gaseous ZnEt2(NHMe2), name: (dimethylamine)diethylzinc | ωB97M-V//ωB97X-D3(BJ) (remark: the ion is at best metastable) | Zn 4s character of the excess-electron orbital in the fragmented anion: 28 % | C 2p character of the excess-electron orbital in the fragmented anion: 13 % | C 2s character of the excess-electron orbital in the fragmented anion: 7 % | portion of the attached electron's MO in the fragmented anion not spanned by the occupied free-atom shells: 48 % | root-mean-square radius of the orbital occupied by the excess electron in the dissociated anion: 2.9 Å
reduced-density amorphous InGaZnO$_4$ (ρ = 5.53 g cm⁻³), Ga atom (bonded to 4 O at 1.80 to 1.88 Å), pristine structure from quench run 6 | HSE06 on r2SCAN geometries (remark: such values missed their lab check; a learned potential made the glass) | ⁷¹Ga QCC (C_Q): 14.2 MHz
α-cristobalite SiO2(101) with 4.9 single silanols per nm², surface O atom (bonded to Si, and to Si of the adsorbate; 0.1 Å above the adsorbate-free surface's top heavy atom) beside the adsorbed product of the step O-Si(SiCl3)Cl2* + H2O → O-Si(SiCl3)Cl(OH)* + HCl (earlier: Si2Cl6 binds at O-H and loses Cl as HCl; SiCl3 = trichlorosilyl), coverage 0.61 per nm² | HSE06 ΔSCF on r2SCAN+rVV10 geometries (remark: its lab check passed, but had no case like this; the product may have lower forms) | E$_B$(O 1s) (adsorbate-free surface E$_{vac}$ = 0, calibrated to one experimental line): 538.06 eV | E$_B$(O 1s) − E$_B$(substrate O 1s): 0.11 eV
plasma-free ALD of iridium on (111)-oriented iridium using ethylcyclopentadienyl iridium dicarbonyl and then CH$_3$OH, doses: 10 Pa for 2 s then 100 Pa for 10 s, with 5 s purges | a mean-field microkinetic model on optB88-vdW//rev-vdW-DF2 (worse than guessing on published processes) (remark: this model missed its lab check; the precursor already loosens a ligand as it lands; the model has no sink for the precursor's carbon, so any that stays limits growth; self-limited growth, with solid C favoured; growth that counts as self-limited may still rise with the dose) | net Ir growth per cycle at 400 °C: 21 atoms/nm²
antipolar o-ZrO$_2$ (Pbca) with Ti substituted at 9.38% of the cation sites, σ = 0, single SQS configuration, Zr$_{29}$Ti$_3$O$_{64}$ | r2SCAN+rVV10 (remark: not checked against measurements) | smallest pseudocubic lattice constant: 5.000 Å | median of the three pseudocubic lattice parameters: 5.060 Å | longest edge of the pseudocubic cell: 5.233 Å
amorphous multicomponent oxide with In, Ga and Zn cations in a mole ratio of 2:1:3, Zn atom (bonded to 4 O; 3.56 Å from the defect) at an O vacancy holding one H (charge +1; as H on metal; the missing O was bonded to 1 In and 2 Zn; nearest metals Zn at 2.0 Å, Zn at 2.2 Å, In at 2.5 Å, Zn at 3.0 Å and In at 3.1 Å) | HSE06 on r2SCAN geometries (remark: such values missed their lab check; a learned potential made the glass) | ⁶⁷Zn C_Q: 20.9 MHz
H atom loss from gaseous GaH$_3$(C$_2$H$_4$) to form GaH$_2$(C$_2$H$_4$) | r2SCAN-D4//ωB97X-D3(BJ) (remark: not checked against measurements) | dissociation energy at 0 K: 2.77 eV
amorphous In-Ga-Zn oxide (In:Ga:Zn = 3:1:2), O atom (bonded to 2 In and 1 Ga; 3.03 Å from the defect) at an O vacancy holding one H (charge +1; as H on metal; the missing O was bonded to 2 In and 1 Ga; nearest metals Ga at 1.8 Å, In at 2.2 Å, In at 2.4 Å, Ga at 3.4 Å and Zn at 3.5 Å) | LAK on r2SCAN geometries (remark: such values missed their lab check; a learned potential made the glass) | nuclear quadrupole coupling constant C_Q of ¹⁷O: 4.63 MHz
55.9° [110] ($\bar{1}$ 1 11)/($\bar{7}$ 7 5) asymmetric tilt grain boundary in CsCl-type NiAl | LAK + Landauer transport (remark: the same calculation in r2SCAN missed its lab check on pure metals' clean boundaries; a form of nearly equal energy has another resistance) | areal resistance: 0.823 fΩ m² | average probability that an electron coming from the ($\bar{1}$ 1 11) grain is reflected: 43.3 % | average probability that an electron coming from the ($\bar{7}$ 7 5) grain is reflected: 48.1 % | Landauer conductance per unit cross-sectional area: 0.5550 ×10¹⁵ S/m²
Si-N cleavage reaction in the SiN_x wet etch by aqueous HF (model cluster Si(NH$_2$)$_3$-NH$_2$), 3 additional explicit H₂O, etchant at 1 mol L⁻¹, associative reaction path | B3LYP-D4/C-PCM (remark: this method missed its lab check; ωB97M-V's Si-N barriers are far below those from measured etch rates) | Gibbs free energy rise ΔG (25 °C, between the two barrier-defining points of ωB97M-V): 11.8 kJ/mol
gas-phase reaction GaMe2(NEtMe) → GaMe2(NHMe) + C2H4 | transition-state theory on r2SCAN-D4//PBE0-D3(BJ) (remark: not checked against measurements) | log10 of the high-pressure-limit rate constant in s⁻¹ at 200 °C: -17.0 | log10 of the high-pressure-limit rate constant in s⁻¹ at 300 °C: -11.7 | log10 of the high-pressure-limit rate constant in s⁻¹ at 400 °C: -7.9
bare Rh(111) surface, N atom (bonded to 2 C and Hf, and to Rh of the surface; one of 3 alike) of intact adsorbed HfCp(NMe2)3, at a coverage of 1.01/nm² | r2SCAN+rVV10 | length of the N–C bond: 1.46 Å | length of the N–Hf bond: 2.17 Å | r(N_ads–Rh_surf): 2.14 Å | height above the topmost non-hydrogen atom of the adsorbate-free surface: 2.3 Å
β-Si3N4(0001) with 6.0 NH2 and 6.0 NH per nm², Si atom (in Cl2H2NSi; bonded to N and 2 Cl, and to N of the surface) of the adsorbed product of the step N-SiCl3* + NH3 → N-SiCl2(NH2)* + HCl (earlier: SiCl4 binds at N-H and loses Cl as HCl), coverage 0.67 per nm² | PBEsol ΔSCF on r2SCAN+rVV10 geometries (remark: not checked against measurements; the product may have lower forms) | E$_B$(Si 2p3/2) − E$_B$(Si 2p3/2 of Si bonded to 4 Cl in gas-phase SiCl$_4$): -3.73 eV
5-layer stack of WS2 in AbA CaC AbA CaC AcA stacking, site order: bottom to top, uppercase = anion | rev-vdW-DF2 (remark: not checked against measurements) | lattice constant a (taken from the isolated layer and kept fixed): 3.170 Å | interlayer binding energy E$_b$ per interface: 22.62 meV Å⁻² | change in electrostatic potential from the bottom vacuum to the top vacuum: 61.1 mV | vertical electric polarisation P_2D (upwards taken as positive): 0.541 pC/m
MoO(CH$_3$)Cl* dissociation into MoOCl* and CH$_3$* on Mo(110) | rev-vdW-DF2 (remark: this method puts whole depositions too far uphill) | ΔE of reaction with adsorbates at infinite separation: -0.68 eV
adsorption system of Si$_2$H$_6$ on hydroxylated TiO$_2$(001) (anatase), 4.7 terminal OH nm^-2, coverage 0.78 per nm², reacted: split into SiH4 (unbound) and SiH2 (on O), 1 Si-Si and 1 Si-H bonds opened and 1 Si-H bond formed | RPBE-D3//r2SCAN+rVV10 (remark: not checked against measurements; electrons probably enter the slab's conduction band, so it's sensitive to the cell and method; the real surface's reconstruction is left out; other products may be lower) | energy change on reactive adsorption of the gas-phase molecule (negative if exothermic): -1.68 eV
gas-phase reaction In(dmap) → In + dmap, dmap: 1-dimethylamino-2-propoxo | a collision-limit estimate on ωB97M-V//PBE0-D3(BJ) (remark: not checked against measurements; spin-orbit coupling is treated only roughly) | log10 of the upper-bound first-order rate constant (s⁻¹) in the high-pressure limit at 200 °C: -23.9 | log10 of the upper-bound first-order rate constant (s⁻¹) in the high-pressure limit at 300 °C: -16.8 | log10 of the upper-bound first-order rate constant (s⁻¹) in the high-pressure limit at 400 °C: -11.8
the gas-phase reaction HfCpCl3 + Si(OOH)(OSiH3)3 → Hf(OOSi(OSiH3)3)Cl3 + CpH, second reactant: a molecular model of a hydroperoxide; surface modeled: silica | ωB97M-V//ωB97X-D3(BJ) (remark: another of the model's groups binds in the highest saddle, which may lie too low) | transmission coefficient κ (Eckart tunneling, highest TS, 100 °C): 2.4 | transmission coefficient κ (Eckart tunneling, highest TS, 200 °C): 1.7 | transmission coefficient κ (Eckart tunneling, highest TS, 300 °C): 1.4 | transmission coefficient κ (Eckart tunneling, highest TS, 400 °C): 1.3
elementary step CH$_3$CH$_2$CO* + * → CH$_3$CHCO* + H* on Co(0001) | r2SCAN+rVV10//rev-vdW-DF2 (remark: the same calculation in rev-vdW-DF2 missed its lab check) | activation energy from the adsorbed reactant: 0.74 eV
In2O3 (Ia-3) with H on 4.17% of the O sites (1.9×10²¹ cm⁻³), periodic array of neutral dopants, at the undoped r2SCAN lattice, site symmetry 1 | DFT-r2SCAN (remark: not checked against measurements) | mean NN distance d$_{NN}$ of H: 2.292 Å | min. NN distance of H: 2.030 Å | maximum H–ligand bond length: 2.503 Å | distance of H from the ideal lattice position: 0.22 Å | mean bond distance between the atom to be replaced and its first neighbours in the perfect host crystal: 2.188 Å
wurtzite BeO [P6$_3$mc, No. 186], Sb-on-Be substitution (SbBe), q = +1, n$_{def}$ = 1 × 10²⁰ cm⁻³, no scattering by free carriers | HSE06 (partly with r2SCAN force constants) + T-matrix and Boltzmann transport (remark: the same calculation in r2SCAN missed its lab check on dopants that give free carriers) | average phonon-defect scattering rate at 3 THz due to the mass difference only: 24 ns⁻¹ | average phonon-defect scattering rate at 4 THz due to the mass difference only: 370 ns⁻¹ | average phonon-defect scattering rate at 6 THz due to the mass difference only: 140 ns⁻¹ | average phonon-defect scattering rate at 8 THz due to the mass difference only: 59 ns⁻¹ | average phonon-defect scattering rate at 12 THz due to the mass difference only: 49 ns⁻¹ | average phonon-defect scattering rate at 16 THz due to the mass difference only: 68 ns⁻¹
polar orthorhombic (Pca21) ZrO2 with Fe on 12.5% of the cation sites and compensating vacancies on 3.12% of the O sites, stress-free, one quasi-random Zr28Fe4O62 cell, single domain, axis 1 the long one and 3 along the polarization as counted from fluorite | DFT-HSE06 (remark: not checked against measurements; the polar phase is strongly distorted) | piezoelectric stress coefficient e$_{33}$: -1.33 C m⁻² | piezoelectric stress coefficient e$_{31}$: -1.59 C m⁻² | piezoelectric stress coefficient e$_{32}$: -1.75 C m⁻² | piezoelectric stress coefficient e$_{15}$: -0.17 C m⁻² | piezoelectric stress coefficient e$_{24}$: 0.57 C m⁻²
wurtzite AlN with Gd on 16.7% of the cation sites, (0001) film at +3% biaxial strain, one quasi-random Al40Gd8N48 cell, uniform polarization reversal through the layered hexagonal structure | DFT-r2SCAN (remark: not checked against measurements) | ferroelectric switching barrier: 262.3 meV per formula unit | energy difference between the reversed and initial states at fixed dopant positions: 3.6 meV per formula unit
gaseous Al(SiH3)3, name: tris(silyl)aluminium | binary-encounter-Bethe (BEB) theory on Hartree-Fock orbitals with an ωB97M-V threshold (remark: not checked against measurements) | total EI cross section (70 eV): 16.9 Å² | total EI cross section (100 eV): 15.5 Å² | total EI cross section (200 eV): 11.2 Å² | total EI cross section (500 eV): 6.08 Å² | total EI cross section (1000 eV): 3.57 Å²
NaCl-type Ga$_{0.75}$Sc$_{0.25}$N with Y substituting 4.17% of the cations, σ = 0, single SQS configuration, Ga$_{34}$Sc$_{12}$Y$_2$N$_{48}$ | DFT-r2SCAN (remark: not checked against measurements) | unit-cell dimension a: 4.333 Å
bare Ru(0001), reaction HfCp(NMe2)3 → C11H22HfN3* + H* (by C-H scission; HfCp(NMe2)3 = (cyclopentadienyl)tris(dimethylamido)hafnium) at a full inhibitor layer of diethyl sulfide (bound by Et2S → C2H5S* + C2H5*; 2.5 per nm²), 1.57 nm² cell | r2SCAN+rVV10 (remark: an unconfirmed saddle; the inhibitors move aside, over an unknown barrier) | net Bader charge of the reacting Ru atom at the TS: 0.09 e | net Bader charge of the reacting C atom at the TS: 0.28 e | net Bader charge of the reacting H atom at the TS: -0.10 e
the aqueous cleavage of the In-O bond of [In(OH)3-OSi(OH)3]⁻ (a cluster model of a silicate of In) by HF2⁻, 3 further explicit waters, etchant at 1 mol/L, a path on which the metal first binds the new group | r2SCAN-D4/SMD//B3LYP-D4 (remark: this method missed its lab check; the change with temperature is unreliable; continuum solvation is poor at so high a charge; the metal has fewer neighbors than in many solids, so may react far more easily than its film; the metal may hold too few waters; ωB97M-V's barriers on metals are below measured ones; forms with a further bridge, which can be much lower, were left out) | log10(k$_{Eyring}$/s⁻¹) per bond at 80 °C with 1 mol/L etchant: 9.3
am-HfO$_2$ with 6.7 F per nm² of surface, reaction Hf* + TMEDA(g) → Hf(TMEDA)* (TMEDA = tetramethylethylenediamine) at a top Hf atom (originally bonded to 5 F and 1 O), cell area 1.19 nm² | HSE06-D3(BJ)//r2SCAN+rVV10 (remark: not checked against measurements; a state may be metastable; one patch of a glass that a learned potential made; the surface is metastable, as it has a lower form) | ligand uptake energy (negative = exothermic): -2.06 eV
fluorinated (111) surface of MgO bearing 13.1 bridging F per nm², following replacement of 6.6 O per nm² by 2 F apiece, cell area 0.92 nm² | r2SCAN+rVV10 (remark: a rebuilt layer, which a real surface needn't reach; from a provisional projection) | average F-Mg ICOHP for added F bonded to 4 Mg (at least one of them more than 0.6 Å above the F): -1.03 eV | average ICOBI(F–Mg) (added F bound to 4 Mg, one or more of which sit over 0.6 Å above it): 0.08
tetragonal Ag$_2$SrSi$_2$ [I4/mmm, No. 139] | r2SCAN + Boltzmann transport (remark: this method missed its lab check) | a-axis electron mean free path at 295 K, ρλ/ρ$_{ph}$: 14.7 nm | EMFP at 295 K, ∥ c (ρλ product / phonon-limited resistivity): 16.5 nm | current-weighted electron mean free path along the a axis at 295 K: 15.3 nm | current-weighted average electronic mean free path in the c direction at 295 K: 16.5 nm
Al(N(CH3)2)2(CH3) adsorbed on Al-terminated Al3Ta(110) | rev-vdW-DF2 | shortest adsorbate-surface Al-Al bond length: 2.90 Å | d$_{min}$(Al–Ta), adsorbate Al to surface Ta: 2.90 Å | d$_{min}$(N–Al), adsorbate N to surface Al: 2.01 Å | Al–C bond length in the adsorbate: 2.00 Å | Al–N bond length in the adsorbate: 2.04 Å | C–N bond length in the adsorbate: 1.48 Å
dissociative electron attachment to gas-phase C$_2$F$_5$CN forming CF$_3$⁻ and CF$_2$CN, parent molecule: pentafluoropropionitrile | r2SCAN-D4//ωB97X-D3(BJ) (remark: not checked against measurements) | thermodynamic threshold (T = 0 K): 1.76 eV